[TASK on r2SCAN geometries] gallium-doped Si3Ge (P-4m2) containing 7.5×10²⁰ cm⁻³ of substitutional Ga_Ge (6.25% of that sublattice), ordered alloy supercell, periodic charge-neutral doping, pristine r2SCAN lattice constants, SOC not included (remark: not checked against measurements): calculated intrinsic band gap of the host material = 0.756 eV
[PBEsol + a Boltzmann size-effect model] AgInLi2 (F-43m, #216), Fuchs–Sondheimer p = 0, no grain-boundary scattering, averaged over orientations (remark: not checked against measurements; its bulk resistivity comes from a calculation that missed its lab check): 295 K resistivity of a 5 nm-thick film = 16.3 μΩ·cm, 295 K resistivity of a 10 nm-thick film = 12.1 μΩ·cm, 295 K resistivity of a 20 nm-thick film = 9.75 μΩ·cm, 295 K resistivity of a 50 nm-thick film = 8.34 μΩ·cm
[LAK] H interstitial in a TiN(001)/amorphous ZrO2/TiN(001) stack containing 5.2 additional O per nm², 8.1 Å from the outer electrode plane, interface 1, amorphous ZrO2 region, 8.6×10¹³ per cm² (remark: one site in one model): defect charge state in electronic equilibrium with the electrode = 1 e, number of electrons transferred from the defect to the electrode (Bader) = 0.34, Q_Bader(H) = 0.57 e
[CCSD(T)//ωB97X-D3(BJ)] the gas-phase dissociative ionization e⁻ + MoBr2(CO)2 → MoBr(CO)2 + Br⁺ + 2 e⁻ (remark: not checked against measurements; a ground state's spin is unsure): thermodynamic threshold energy at 0 K = 15.09 eV
[HSE06 on r2SCAN geometries] non-crystalline Ga-Zn oxide of metal composition Ga:Zn = 1:1, O atom (bonded to 4 Zn; 3.04 Å from the defect) at an O vacancy (charge +2; the missing O was bonded to 2 Ga and 1 Zn; nearest metals Zn at 2.7 Å, Ga at 2.7 Å, Ga at 3.1 Å, Zn at 3.7 Å and Ga at 3.8 Å) (remark: such values missed their lab check; a learned potential made the glass): C_Q (e²qQ/h) of ¹⁷O = 2.06 MHz
[LAK on r2SCAN geometries] amorphous InGaZnO4 of low density (5.24 g/cm³), O atom (bonded to 3 In; 3.98 Å from the defect) at an O vacancy holding two H (charge +2; as one H on metal and a hydroxyl; the missing O was bonded to 2 In and 1 Ga; nearest metals Ga at 1.8 Å, In at 2.3 Å, In at 2.4 Å, Ga at 3.2 Å and In at 3.4 Å) (remark: such values missed their lab check; a learned potential made the glass): C_Q (e²qQ/h) of ¹⁷O = 5.12 MHz
[B3LYP-D4/C-PCM] first Si-N hydrolysis intermediate (silicon nitride cluster model Si(NH2)2(OH)-NHSiH3, H2SO4-assisted, aqueous), 3 further explicit waters, etchant at 1 mol/L, its parts already together, associative path; at this point: adduct: distance between the central Si and the leaving N = 1.709 Å
[DFT (r2SCAN)] AlSb (F-43m), Te on Sb's site, charge +1: Te self-force constant (same in all directions) = 6.4 eV/Å²
[DFT (r2SCAN)] germanium (space group Fd-3m) substitutionally doped with antimony to 2.0×10²⁰ atoms/cm³ (0.463 atomic percent), periodic array of neutral dopants, at the undoped r2SCAN lattice, conduction band edge taken at L (remark: not checked against measurements): SOC-induced change in E_F − E_CBM (undoped host, rigid-band approximation, same electron concentration) = 0.000 eV
[hybrid DFT (HSE06)] defect complex V_O + 2 H near the heterointerface of an amorphous HfO2 film on amorphous InGaZnO4, 6.3 Å into the a-InGaZnO4 from interface 1 (remark: one site in one model; includes a wider rearrangement of the stack; the passivant doesn't stay bonded at the defect; not checked against measurements): total binding energy with respect to 2 isolated H atoms (positive = stable), Fermi level at the a-InGaZnO4 conduction band edge = 5.27 eV
[r2SCAN + T-matrix and Boltzmann transport] AlN, substitutional H impurity at the N site, q = +2, defect density 1×10²⁰ cm⁻³, without phonon-carrier scattering, orientational average (remark: this method missed its lab check on dopants that give free carriers; the defect's scattering is probably a little low): lattice thermal conductivity κ_L at 300 K for a boundary mean free path of 20 nm = 27.2 W/mK, lattice thermal conductivity κ_L at 300 K for a boundary mean free path of 100 nm = 54.4 W/mK, lattice thermal conductivity κ_L at 300 K for a boundary mean free path of 1000 nm = 95.3 W/mK
[r2SCAN+rVV10] fluorine-passivated Si(100)-2×1 surface with one fluorine atom on each dimer atom, etch step (*Si)CF3 → *SiF + CF2(g) (CF2 leaving; once the site has reacted with 2 F2; C in place of the reacting Si atom), 1.18 nm² slab model (remark: its k-points omit Γ, so the gap may be too wide; may include the relief of strain in an etched pit; other bonds change too): top of the slab's occupied states relative to vacuum at the end of the step, with any evolved gas removed = -6.84 eV, lowest unoccupied orbital energy ε_LUMO of the slab relative to E_vac (post-step, any volatile product removed) = -5.28 eV
[scalar-relativistic LDA] two-atom system of uncharged Sr and I in free space, lowest electronic state found, head-on collision, vs. center-of-mass energy (remark: not checked against measurements): apsis of the collision at 1000 eV = 0.700 Å, apsis of the collision at 3000 eV = 0.4932 Å
[r2SCAN+rVV10] ClF adsorbed on α-cristobalite SiO2(101) with 4.9 single silanols per nm², coverage 0.61 per nm², intact: net charge of the adsorbed species by Bader partitioning = -0.11 e, VL shift upon adsorption = 0.11 eV
[DFT (LDA)] wurtzite GaN with Mg on 16.7% of the cation sites and Ti on 16.7% of the cation sites, stress-free, one quasi-random Ga32Mg8Ti8N48 cell, single domain (remark: the same calculation in r2SCAN+rVV10 missed its lab check): 33 component of the piezoelectric strain tensor d = 6.5 pm/V, 31 component of the piezoelectric strain tensor d = -2.8 pm/V, 15 component of the piezoelectric strain tensor d = -3.3 pm/V, thin-film piezoelectric coefficient d33,f along c, substrate-clamped = 4.24 pm/V
[hybrid DFT (HSE06)] beta-N4Si3, B at an interstitial site (remark: a lower state may be missing; this method missed its lab check): highest stable charge q = 3 e, lowest stable net charge = -3 e
[RPBE//rev-vdW-DF2] Ru(0001) slab with a SiCl adsorbate layer, lateral cell area: 1.02 nm² (remark: at best metastable in rev-vdW-DF2): ΔE_f per adsorbate at θ = 12.8 nm⁻² (ref. SiH4(g), HCl(g), H2(g)) = -0.83 eV
[LAK on r2SCAN geometries] non-crystalline In-Ga oxide of metal composition In:Ga = 3:1, In atom (neighbours O at 2.06, 2.06, 2.20, 2.22, 2.37 and 2.58 Å; nearest metal Ga at 3.05 Å; 4.5 Å from the defect) at an O vacancy (charge +1; the missing O was bonded to 3 In and 1 Ga; nearest metals Ga at 1.7 Å, In at 1.9 Å, In at 2.4 Å, In at 3.2 Å and Ga at 3.4 Å) (remark: a learned potential made the glass; it may ionize in a larger cell; this form is never the stable one in HSE06): s-like net spin within the atom's PAW radius = 0.005 electrons, atomic p spin population (PAW sphere) = 0.003 electrons, local d spin magnetization in the PAW sphere = 0.001 electrons
[r2SCAN+rVV10] H2 on the unpassivated (10-10) face of wurtzite ZnO, adsorbed without dissociation, 0.75/nm²: net charge of the adsorbed species by Bader partitioning = 0.02 e, VL shift upon adsorption = -0.13 eV
[DFT (r2SCAN)] amorphous InGaZnO_x (In/Ga/Zn molar ratio 2/1/1), 99 O atoms, defect-free, melt-quenched sample 3 (remark: not checked against measurements; a learned potential made the glass): mean initial-state ΔE_B(O 1s) for the 7 sites with 3 In + 1 Ga coordination (zero at the mean of all O sites) = 0.06 eV, mean initial-state ΔE_B(O 1s) for the 8 sites with 3 In + 1 Zn coordination (zero at the mean of all O sites) = 0.04 eV, initial-state O 1s core-electron binding energy (CEBE) relative to the mean of all O atoms, averaged across the 9 with bonds to 4 In = 0.04 eV, mean initial-state ΔE_B(O 1s) for the 6 sites with 1 In + 2 Ga coordination (zero at the mean of all O sites) = -0.09 eV, average O 1s binding energy of the 3 atoms bound to 1 In, 2 Ga and 1 Zn relative to that of all O atoms (initial-state approximation) = 0.11 eV, average O 1s binding energy of the 12 atoms bound to 1 In, 1 Ga and 1 Zn relative to that of all O atoms (initial-state approximation) = -0.24 eV
[TASK on r2SCAN geometries] Te-doped Ge (Fd-3m, 3.12 at.% substitutional Te, 1.4×10²¹ cm⁻³), regularly spaced neutral dopants, constrained to the pristine r2SCAN cell, no SO coupling, CBM assigned to the L point (remark: not checked against measurements; the band is ill-defined at some k-points; the sampled k-points may miss some valleys): height of the Fermi level above the conduction band bottom = 0.581 eV
[hybrid DFT (HSE06)] defect complex V_O + 2 H near the heterointerface of an amorphous Al2O3 film on amorphous InGaZn4O7, 1.9 Å into the a-Al2O3 from interface 1 (remark: one site in one model; a lower structure may be missing; not checked against measurements): energy released on binding 2 free H atoms at constant charge +2 = 4.31 eV, total binding energy with respect to 2 isolated H atoms (positive = stable), Fermi level at the a-InGaZn4O7 conduction band edge = 4.31 eV
[transition-state theory on optB88-vdW//r2SCAN+rVV10] clean W(110) surface, reaction MoF6 → MoF5* + F* at a full inhibitor layer of acetylacetone (enol) (bound by Hacac → C5H7O2* + ½ H2; 2.7 per nm²), 1.48 nm² supercell, gas pressure 10 Pa (remark: not checked against measurements; each molecule is taken to wait as the bound ion; from a constrained structure, not a true saddle; the adsorbed precursor is ionized, so this holds only at about one per cell; the inhibitors move aside, over an unknown barrier; the product can fall back, so it assumes a further step that takes 1 s; the rate leaves out the wait in a deeper state, so may be far too fast; the top may be a constrained point on the way into the layer; with estimated vibrations): log10 of the net rate per site in s⁻¹ at 250 °C, ignoring competing reactions = 3.8, log10 of the net rate per site in s⁻¹ at 400 °C, ignoring competing reactions = 1.2, log10 of the net rate per site in s⁻¹ at 550 °C, ignoring competing reactions = -1.3
[RPBE//rev-vdW-DF2] surface reaction Ta(NH2)(HI)I* → Ta(NH2)I* + HI* on the N termination of ε-phase TaN(10-11) (remark: this method puts whole depositions too far uphill): energy change of the surface reaction, each species adsorbed on its own = -0.50 eV
[ωB97M-V//r2SCAN+rVV10] XeF2/freestanding 1L-MoS2 with V_S in the top S plane at a concentration of 1 per 16 sites of that plane, coverage 0.72 per nm², reacted: split into Xe (unbound), F (on S) and F (on Mo), 2 Xe-F bonds opened (remark: not checked against measurements; other products may be lower): ΔE_ads, reactive, from the gas phase (exothermic < 0) = -3.65 eV
[r2SCAN with HSE06 band edges] CaF2 (Fm-3m), Si on F's site (remark: an unsure finite-size correction): zero-phonon line for electron capture in charge state +5 = 4.76 eV, reorganization energy for electron capture by the q = +5 defect = 2.50 eV, average phonon energy for electron capture in charge state +5 = 12 meV, lower bound on the electron–phonon coupling strength (Huang–Rhys S) for electron capture at defect charge +5 = 215.8, classical CC-diagram barrier to nonradiative electron trapping by a defect of charge +5 = 0.51 eV, free-to-bound emission linewidth at 300 K (electron capture in charge state +5) = 0.85 eV
[hybrid DFT (HSE06)] 4H-CSi (P6_3mc, #186), N_i diffusion, path: the lowest for long-range travel within one plane, charge 0 (remark: a rival form or path lies close; the supercell may bias an open shell's anisotropy; not checked against measurements): ∂E_m/∂ε_biax in the (001) plane, tensile strain positive = -39 meV/%, smallest signed change in migration barrier per unit tensile strain over all orientations, uniaxial stress along [100] = -78 meV/%, max. dE_m/dε over orientations (uniaxial stress ∥ [100], tensile ε > 0) = 107 meV/%
[r2SCAN+rVV10] Hf0.75Zr0.25O2 in the monoclinic P21/c structure with 6.25% O-site vacancies, uncompensated, relaxed lattice parameters and positions (zero stress), one Hf24Zr8O60 SQS, no configurational averaging: density = 9.090 g/cm³, effective phonon frequency of the polar modes = 354 cm-1
[DFT (r2SCAN)] monoclinic HfO2 (P2_1/c, #14), substitutional Mg impurity at the Hf site, total magnetic moment 0 μB for q = 0 and 1 μB for q = -1 (remark: one charge is never the lowest (negative U); such values missed their lab check): structural relaxation energy of the q = -1 state from the atomic positions of the q = 0 state = 3.96 eV
[harmonic transition-state theory on RPBE//rev-vdW-DF2] the reaction CHCHCO* → CCHCO* + H* on Ni(111): log10 of the forward rate coefficient in s⁻¹ at 200 °C = 6.1, log10 of the forward rate coefficient in s⁻¹ at 300 °C = 7.3, log10 of the forward rate coefficient in s⁻¹ at 400 °C = 8.2, log10 of the backward rate constant in site⁻¹ s⁻¹ at 300 °C and unit coverages = 8.0
[RPBE on r2SCAN geometries] NiSi (Pnma), Fe on Si's site, rich limits set by the pure elements or spontaneous vacancies, ignoring other compounds (remark: not checked against measurements): solution energy of Fe under Ni-rich conditions, relative to bulk Fe = 0.62 eV, solution energy of Fe under Si-rich conditions, relative to bulk Fe = 1.55 eV
[r2SCAN+rVV10] SnF4 (001) surface, A = 1.65 nm² per surface cell: valence band edge of the slab, referenced to the vacuum level = -11.32 eV, conduction band minimum of the slab relative to vacuum = -6.85 eV